Simulation summary

RPBE//r2SCAN+rVV10 run on clean Cu(100) surface after uptake of 7.9 O atoms/nm², reaction 1/2 O2(g) → O(surface), in-plane supercell area: 1.01 nm2 (remark: r2SCAN+rVV10 missed its lab check) finished: mean reaction energy between zero coverage and this coverage = -1.30 eV, average reaction energy from 3.9 per nm² to this coverage = -1.03 eV
r2SCAN on r2SCAN+rVV10 geometries run on bare (111)-oriented aluminum surface, Cl atom (bonded to Zr, and to Al of the surface; one of 2 alike) of intact adsorbed ZrCl4, adsorbed at a surface density of 0.91 × 10¹⁴ per cm² finished: initial-state Bader charge of Cl (no core hole) = -0.80 e, atoms-in-molecules (AIM) charge on Cl with the core vacancy present and its charge counted = -0.12 e, Bader electrons gained by the adsorbate upon core-hole creation (overestimates the charge transfer) = 0.55
harmonic transition-state theory on optB88-vdW//rev-vdW-DF2 run on the reaction NbI5* + SiH3* → NbI4* + SiH3I* on Si-terminated NbSi2(10-12) (remark: the same calculation in rev-vdW-DF2 missed its lab check on barriers; only an estimate, as no saddle converged) finished: log10 of the site-normalized forward rate constant in s⁻¹ at unit coverages, 200 °C = 2.9, log10 of the site-normalized forward rate constant in s⁻¹ at unit coverages, 300 °C = 4.6, log10 of the site-normalized forward rate constant in s⁻¹ at unit coverages, 400 °C = 5.8
r2SCAN+rVV10//rev-vdW-DF2 run on reaction NH3* + O* → NH2* + OH* on Al-terminated γ-TiAl(110) (remark: the same calculation in rev-vdW-DF2 missed its lab check; the surface itself rearranges; a lower minimum lies just before the saddle; the slab's lower magnetic state isn't used) finished: reaction barrier referenced to the separately adsorbed reactants = 1.31 eV
DFT (r2SCAN) run on glassy In2O3, In atom (bonded to 6 O; 3.56 Å from the defect) at an O vacancy holding two H (charge +2; as one H on metal and a hydroxyl; the missing O was bonded to 4 In; nearest metals In at 1.9 Å, In at 2.2 Å, In at 2.3 Å, In at 2.5 Å and In at 3.7 Å) (remark: such values missed their lab check, which had only other elements; a learned potential made the glass) finished: ¹¹⁵In NQCC (C_Q) = 141 MHz, asymmetry parameter of the nuclear quadrupole interaction = 0.38
LC-ωPBE-D3(BJ)/SMD//B3LYP-D4 with no outer waters run on aqueous conversion of [Co(C2F3O2)(H2O)5]⁺ (octahedral, quartet, ligand bound by 1 carboxyl O) to [Co(C2F3O2)(H2O)4]⁺ (octahedral, quartet, ligand bound by 2 carboxyl O), balanced by liquid water; ligand, in any protonation state: trifluoroacetate (remark: not checked against measurements) finished: standard Gibbs free energy change at 25 °C = 5.3 kJ/mol
DFT (r2SCAN) run on a-InGaZnO (In:Ga:Zn = 3:1:2), O atom (bonded to 3 In; to 3 In and 1 Ga without the defect; 3.09 Å from the defect) at an O vacancy holding one H (charge +1; as H on metal; the missing O was bonded to 2 In, 1 Ga and 1 Zn; nearest metals In at 2.0 Å, In at 2.2 Å, Ga at 2.3 Å, Zn at 2.9 Å and Ga at 3.3 Å) (remark: such values missed their lab check; a learned potential made the glass) finished: ¹⁷O NMR quadrupolar coupling parameter C_Q = 4.04 MHz, asymmetry parameter of the nuclear quadrupole interaction = 0.63
PBE0-D3(BJ)//ωB97X-D3(BJ) run on gas-phase oxidative addition WCp2 + CH4 → WH(CH3)Cp2 (remark: the same calculation in ωB97M-V missed its lab check on activation energies; strong spin-orbit coupling is left out) finished: enthalpic barrier at 298 K from infinitely separated reactants along the triplet reaction path = 160.0 kJ/mol
DFT (r2SCAN) run on Σ37 (750)[001] symmetric tilt grain boundary in bcc Mo finished: largest cavity radius, center to nearest nucleus = 2.03 Å
ωB97M-V/SMD//B3LYP-D4 run on aqueous cleavage of the Si-O bond of Si(OPO(OH)2)(OSiH3)2-OSiH3 (a cluster model of SiO2) by OH⁻, 3 additional explicit water molecules, 1 M etchant, associative mechanism (remark: this method missed its lab check) finished: Gibbs free energy barrier at 25 °C (largest rise from the reactants or any preceding minimum) = 44.3 kJ/mol, base-10 logarithm of the per-bond Eyring rate in s⁻¹ at 25 °C and an etchant concentration of 1 mol L⁻¹ = 5.0
scalar-relativistic MP2 run on free pair of neutral molybdenum atoms, lowest electronic state found, unrestricted calculation (remark: unlike r2SCAN's) finished: excess of α over β electrons at an interatomic distance of 0.45 Å = 0.00, excess of α over β electrons at an interatomic distance of 0.5 Å = 0.00, excess of α over β electrons at an interatomic distance of 0.6 Å = 0.00, excess of α over β electrons at an interatomic distance of 0.7 Å = 0.00, excess of α over β electrons at an interatomic distance of 2 Å = 2
HSE06 ΔSCF on r2SCAN+rVV10 geometries run on bare monoclinic-phase HfO2 (-111) substrate, surface Hf atom (bonded to 6 O, and to O of the adsorbate; 0.8 Å below the adsorbate-free surface's top heavy atom; one of 2 alike) beside reacted hexafluoroacetylacetone (enol) (split into C5HF6O2 (on Hf) and H (on O)), adsorbed at a surface density of 0.76 × 10¹⁴ per cm² (remark: its lab check passed, but had no case like this; other products may be lower; less sure for a transition metal in a compound) finished: Hf 4f7/2 core-level shift with respect to the substrate line = -0.13 eV
r2SCAN+rVV10 with PBEsol's Born charges and ε∞ run on perovskite (SrTiO3)_4 containing 1 substitutional Ba at Sr positions, (001) film at 0% biaxial strain, space group Pm, pseudocubic axes a ≤ b, single domain at 0 K and fixed strain (remark: this method missed its lab check; for one orientation of the dopants; seems to include a switch that may be irreversible; the cell is polar, so this may be a frozen ferroelectric's response; omits the quantum motion that keeps real SrTiO3 non-polar) finished: large-signal out-of-plane permittivity over ±1 MV/cm = 253, out-of-plane polarization change ΔP_⊥ under a field of 1 MV/cm applied in the stiffer sense = 10.14 μC/cm2, electrostatic energy density stored at 1 MV/cm in the dielectrically stiffer direction along the film normal = 4.12 J/cm³
HSE06 on r2SCAN+rVV10 geometries run on monoclinic (P21/c) Hf0.5Zr0.5O2 with Y on 12.5% of the cation sites, Ce on 6.25% of the cation sites and compensating vacancies on 3.12% of the O sites, stress-free, one quasi-random Hf13Zr13Y4Ce2O62 cell (remark: not checked against measurements; the polar phase is strongly distorted; a more distorted form of the stress-free polar phase is lower; the monoclinic phase is strongly distorted) finished: total energy relative to the ferroelectric orthorhombic phase (Pca21) = -25.0 meV per formula unit
rev-vdW-DF2 run on Hf(MeCp)2Me(OMe) adsorbed on bare Ru(0001), coverage 0.63 per nm², intact (remark: partly dissociated, with a bond stretched by over 18%; at best metastable, as a reacted form is lower in r2SCAN+rVV10) finished: shortest C(adsorbate)-Ru(surface) bond length = 2.19 Å
harmonic transition-state theory on optB88-vdW//rev-vdW-DF2 run on reaction CHCCHCCH* → CHCCH* + CHC* on Si-terminated PtSi(011) (axes b < a < c) (remark: the same calculation in rev-vdW-DF2 missed its lab check on barriers; a much lower path may exist) finished: log10 of the forward rate constant in s⁻¹ at 200 °C = -9.4, log10 of the forward rate constant in s⁻¹ at 300 °C = -5.4, log10 of the forward rate constant in s⁻¹ at 400 °C = -2.5, log10 of the backward rate constant in site⁻¹ s⁻¹ at 300 °C and unit coverages = -3.8
r2SCAN-D4//ωB97X-D3(BJ) run on the gas-phase ion-pair formation e⁻ + CdF2 → CdF⁺ + F⁻ + e⁻ (remark: not checked against measurements) finished: thermochemical onset at 0 K = 10.28 eV
r2SCAN + Landauer transport run on fault with a displacement of approximately [0.67 -0.67 0.5] that started as the 1/2[1 -1 1] antiphase boundary on the (1 1 0) plane of CsCl-type IrAl (remark: this method missed its lab check on pure metals' clean boundaries; it slid to another displacement vector as it relaxed) finished: ASR (area-specific resistance) = 8.12 fΩ m², 1 − T̄ (T̄ = mean electron transmission probability) = 71.5 %, area-normalized Landauer conductance = 0.08807 ×10¹⁵ S/m²
ωB97M-V//ωB97X-D3(BJ) run on gas-phase dissociation SeCl(NHMe)⁻ (in loosely held pieces) → Se(NHMe) + Cl⁻ (remark: not checked against measurements) finished: reaction energy for dissociation at 0 K = 0.82 eV
DFT-PBEsol run on hydroxylated hexagonal La2O3(0001) surface with 10.0 OH/nm², band of the bend of OH bonded to three La (mixed with the skeletal bend at OH bonded to three La; antisymmetric La-O stretch of OH bonded to three La; the 6th highest in wavenumber of 6 such; 10 modes per cell), slab model with a cell area of 1.2 nm² (remark: such values missed their lab check in r2SCAN+rVV10; one of several forms of this termination; less sure, as it couples to atoms that were held) finished: intensity-weighted band center in the harmonic approximation = 406 1/cm
r2SCAN+rVV10 run on acetylacetone (enol) adsorbed on hydroxylated bixbyite Y2O3(111), with 3.1 bridging OH per nm², coverage 0.52 per nm², intact (remark: at best metastable, as a reacted form is lower in r2SCAN+rVV10) finished: shortest C(adsorbate)-Y(surface) bond length = 2.73 Å, shortest O(adsorbate)-Y(surface) bond length = 2.39 Å, shortest C(adsorbate)-O(surface) bond length = 1.44 Å
transition-state theory on ωB97M-V//r2SCAN+rVV10 run on β-Si3N4(0001) with 6.0 OH/nm² and 6.0 NH/nm², reaction AcOH → OAc* + H* (by O-H scission, opening one of the surface's Si-N bonds; AcOH = acetic acid), 1.50 nm² surface unit cell, gas-phase pressure of 10 Pa (remark: r2SCAN+rVV10 missed its lab check on sticking probabilities; a higher saddle may lie on the way; a lower path may exist; the product can fall back, so it assumes a further step that takes 1 s; the slab has a lower form; with estimated vibrations) finished: log10 of the net rate per site in s⁻¹ at 150 °C, ignoring competing reactions = -21.6, log10 of the net rate per site in s⁻¹ at 250 °C, ignoring competing reactions = -20.2, log10 of the net rate per site in s⁻¹ at 350 °C, ignoring competing reactions = -19.2, log10 of the net rate per site in s⁻¹ at 450 °C, ignoring competing reactions = -18.5
DFT (r2SCAN) run on amorphous InGaZnO4 of low density (4.75 g/cm³), O atom (bonded to 2 In and 2 Zn; 3.52 Å from the defect) at interstitial H (charge +1; as a hydroxyl; nearest metals In at 2.8 Å, In at 2.8 Å, Ga at 2.8 Å, In at 2.9 Å and Ga at 2.9 Å) (remark: not checked against measurements; a learned potential made the glass; without the cell's charged background, about 0.2 eV higher per unit of positive charge; with the core hole its sign may differ) finished: O 1s XPS binding energy shift (initial-state approximation) referenced to the mean of all O sites in the defect-free film = 0.01 eV, O 1s BE shift (initial state only, same atom, defective minus pristine) = 0.12 eV
rev-vdW-DF2 run on α-cristobalite SiO2(101) with 4.9 single silanols per nm², band of the rock of CH3 bonded to Si (the 2nd highest in wavenumber of 4 such; one mode per cell) at the reacting site after the step O-H* + SiMe3Cl → O-SiMe2Cl* + CH4, 1.6 nm² cell (remark: such values missed their lab check in r2SCAN+rVV10; the product may have lower forms) finished: vibrational frequency in the harmonic approximation = 815 1/cm
ωB97M-V/C-PCM//B3LYP-D4 run on aqueous Si(OH)3-CH(SiH3)2 + HF2⁻ reaction (Si-C bond broken, SiC or SiCO cluster model), 3 additional explicit water molecules, 1 M etchant, associative mechanism (remark: this method missed its lab check; the change with temperature is unreliable) finished: base-10 logarithm of the per-bond Eyring rate in s⁻¹ at 80 °C and an etchant concentration of 1 mol L⁻¹ = -6.0
ωB97M-V//PBE0-D3(BJ) run on gas-phase reaction Mg(OiPr)2 + H2O → Mg(OH)(OiPr) + iPrOH (remark: not checked against measurements) finished: ΔH_rxn at 298 K = 0.2 kJ/mol, reaction Gibbs free energy at 298 K and 1 bar = -10 kJ/mol, reaction Gibbs free energy at 500 K and 1 bar = -19 kJ/mol, reaction Gibbs free energy at 700 K and 1 bar = -29 kJ/mol
optB88-vdW//rev-vdW-DF2 run on reaction Ta((CH3)3CN)(N(CH3)2)2(NH)* → Ta((CH3)3CN)(HN(CH3)2)(N(CH3)2)N* on N-terminated ε-TaN(10-11) (remark: this method puts whole depositions too far uphill) finished: ΔE_rxn (species adsorbed separately) = -0.11 eV
PBEsol ΔSCF on r2SCAN+rVV10 geometries run on bare (0001) surface of α-Al2O3, F atom (bonded to C; F-C 1.38 Å; one of 2 alike) of intact adsorbed hexafluorobutadiene, adsorbed at a surface density of 0.73 × 10¹⁴ per cm² (remark: not checked against measurements) finished: ΔBE(F 1s) vs. F bonded to C at 1.31 Å in C4F6(g) = -3.60 eV
ωB97M-V/SMD//B3LYP-D4 with no outer waters run on aqueous [HfCl3(OH)3]²⁻, octahedral, singlet finished: lowest Hf–Cl WBI = 0.56, maximum Hf–Cl Wiberg bond index = 0.57, Hf–OH Wiberg bond index = 0.77
rev-vdW-DF2 run on HCN on Si-terminated CoSi2(111) (remark: this method missed its lab check on binding energies) finished: harmonic free energy of adsorption at 10 Pa and 200 °C = -0.09 eV, harmonic free energy of adsorption at 10 Pa and 300 °C = 0.17 eV, harmonic free energy of adsorption at 10 Pa and 400 °C = 0.43 eV
HSE06-D3(BJ)//r2SCAN+rVV10 run on H-covered diamond(001)-2×1, reaction H* → H(g) (desorption of a radical) at a surface C atom, 1.01 nm² cell (remark: not checked against measurements) finished: ΔE_des = 4.64 eV
ωB97X-D3(BJ) run on gaseous MoCpMe(CO)3, name: tricarbonyl(cyclopentadienyl)(methyl)molybdenum finished: shortest centre–ligand Mo–C bond distance = 1.987 Å, max. central atom-ligand distance d(Mo-C) = 2.364 Å, minimum C-Mo-C angle = 72 °, maximum C-Mo-C angle = 133 °, minimum C–Mo–Cp angle = 110 °, largest C–Mo–Cg angle (Cg = Cp ring centroid) = 126 °